Simulation summary

## RbAg₃HfS₄ in P-43m
r2SCAN+rVV10 results
distance to the next valence band: 0.00 eV

## C₁₃H₁₄N₂O₆ in P1
r2SCAN+rVV10 results
distance to the next valence band: 0.61 eV